{"compound": "MnNb₃S₆", "space_group": "P6₃22", "method": "r²SCAN", "net moment [μB per atom]": 0.43}